Simulation summary

Hf1 N2 Sc1 (P4/mmm, #123) was studied in r2SCAN meta-GGA, where its density ρ equals 9.14 g/cm3, its energy relative to competing phases equals -5 meV atom⁻¹, its cohesive energy E_c equals 7.10 eV atom⁻¹ and its Fermi-level density of states equals 0.21 per eV per atom. Ca6 O12 Pd3 Sr1 (C2, #5) was studied in r2SCAN meta-GGA, where its density ρ equals 4.93 g/cm3, its energy relative to competing phases equals 19 meV atom⁻¹ and its cohesive energy E_c equals 5.04 eV atom⁻¹. Within r2SCAN meta-GGA, Ba3 Pd2 (P-3m1, #164) is found to have a density ρ of 5.01 g/cm3, an energy relative to competing phases of 39 meV atom⁻¹, a cohesive energy E_c of 3.33 eV atom⁻¹ and a Fermi-level density of states of 0.36 per eV per atom. Within r²SCAN+rVV10, karrooite (MgTi2O5) (Cmcm, #63) is found to have a density ρ of 3.68 g/cm3, an energy relative to competing phases of 8 meV atom⁻¹ and a cohesive energy E_c of 6.55 eV atom⁻¹. Measurements on it find a density of 3.58 g/cm³. Within r²SCAN+U, Ni1 O4 Rb3 (C2/m, #12) is found to have a density ρ of 3.87 g/cm3 and an energy relative to competing phases of 43 meV atom⁻¹. Ba1 O6 Sb2 (P-31m, #162) was studied in r2SCAN meta-GGA, where its density ρ equals 5.56 g/cm3, its energy relative to competing phases equals -155 meV atom⁻¹ and its cohesive energy E_c equals 4.76 eV atom⁻¹. Tl4Al3Ge3O12F (P-43n) was studied in r2SCAN meta-GGA, where its density ρ equals 5.26 g/cm3, its energy relative to competing phases equals 19 meV atom⁻¹ and its cohesive energy E_c equals 4.98 eV atom⁻¹. Cu3 In2 Lu1 O6 (C2/m, #12) was studied in r²SCAN+U, where its density ρ equals 6.83 g/cm3 and its energy relative to competing phases equals 33 meV atom⁻¹. Mn6 O12 Te1 (R-3, #148) was studied in r2SCAN meta-GGA, where its density ρ equals 5.43 g/cm3, its energy relative to competing phases equals 64 meV atom⁻¹ and its cohesive energy E_c equals 4.77 eV atom⁻¹. Within r2SCAN meta-GGA, ScWB4 (P2/m) is found to have a density ρ of 7.61 g/cm3, an energy relative to competing phases of 120 meV atom⁻¹, a cohesive energy E_c of 6.72 eV atom⁻¹ and a Fermi-level density of states of 0.05 per eV per atom. B2 Fe1 W2 (P4/mbm, #127) was studied in r2SCAN meta-GGA, where its density ρ equals 14.06 g/cm3, its energy relative to competing phases equals -26 meV atom⁻¹, its cohesive energy E_c equals 6.97 eV atom⁻¹ and its Fermi-level density of states equals 0.35 per eV per atom. Within r2SCAN meta-GGA, S2 Si1 (Pna2_1, #33) is found to have a density ρ of 2.30 g/cm3, an energy relative to competing phases of 49 meV atom⁻¹ and a cohesive energy E_c of 4.24 eV atom⁻¹. In the lab, S2 Si1 (Ibam) shows a cohesive energy of 4.21 eV per atom (heats of formation). In the lab, S2 Si1 (orthorhombic, Ibam) shows a density of 2.02 g/cm³. Within r2SCAN meta-GGA, Ca1 Cu1 Li1 S4 Si1 (P2_1/c, #14) is found to have a density ρ of 2.80 g/cm3, an energy relative to competing phases of 24 meV atom⁻¹ and a cohesive energy E_c of 4.26 eV atom⁻¹. TiSe3 (P21/m) was studied in r²SCAN+rVV10, where its density ρ equals 5.42 g/cm3, its energy relative to competing phases equals 13 meV atom⁻¹ and its cohesive energy E_c equals 4.21 eV atom⁻¹. Within r²SCAN+rVV10, Bi3 Ga8 Sb5 (Pm, #6) is found to have a density ρ of 6.30 g/cm3, an energy relative to competing phases of 20 meV atom⁻¹, a cohesive energy E_c of 2.98 eV atom⁻¹ and a Fermi-level density of states of 0.00 per eV per atom. Ni11 O12 (P-3m1, #164) was studied in r2SCAN meta-GGA, where its density ρ equals 6.57 g/cm3, its energy relative to competing phases equals 41 meV atom⁻¹, its cohesive energy E_c equals 4.83 eV atom⁻¹ and its Fermi-level density of states equals 0.46 per eV per atom. Within r²SCAN+rVV10, Cl5 F3 Ge1 Nb1 (P-1, #2) is found to have a density ρ of 2.77 g/cm3, an energy relative to competing phases of 35 meV atom⁻¹ and a cohesive energy E_c of 3.97 eV atom⁻¹. Bi1 Rh1 Te1 (Pbca, #61) was studied in r²SCAN+rVV10, where its density ρ equals 10.25 g/cm3 and its cohesive energy E_c equals 4.06 eV atom⁻¹. Experiment gives Bi1 Rh1 Te1 (pyrite type) a density of 10.61 g/cm³ (298 K, X-ray density). Within r²SCAN+U, Cu5 O24 Ta4 Ti4 Zn1 (P222, #16) is found to have a density ρ of 6.76 g/cm3 and an energy relative to competing phases of 17 meV atom⁻¹. Al1 Co2 Fe3 (P-3m1, #164) was studied in r2SCAN meta-GGA, where its density ρ equals 7.48 g/cm3, its energy relative to competing phases equals 25 meV atom⁻¹, its cohesive energy E_c equals 4.75 eV atom⁻¹ and its Fermi-level density of states equals 0.38 per eV per atom. Al4 Ga1 (R-3m, #166) was studied in r2SCAN meta-GGA, where its density ρ equals 3.65 g/cm3, its energy relative to competing phases equals 36 meV atom⁻¹, its cohesive energy E_c equals 3.41 eV atom⁻¹ and its Fermi-level density of states equals 0.40 per eV per atom. Within r2SCAN meta-GGA, Li3 Ni7 O11 Ti1 (Cm, #8) is found to have a density ρ of 5.60 g/cm3, an energy relative to competing phases of 26 meV atom⁻¹, a cohesive energy E_c of 5.01 eV atom⁻¹ and a Fermi-level density of states of 0.19 per eV per atom. Ba1 Mg1 O6 Th1 Ti1 (Pc, #7) was studied in r2SCAN meta-GGA, where its density ρ equals 7.06 g/cm3, its energy relative to competing phases equals 110 meV atom⁻¹ and its cohesive energy E_c equals 6.59 eV atom⁻¹. O6 Pt1 Sr1 Te1 (P312, #149) was studied in r2SCAN meta-GGA, where its density ρ equals 6.58 g/cm3, its energy relative to competing phases equals -58 meV atom⁻¹ and its cohesive energy E_c equals 4.54 eV atom⁻¹.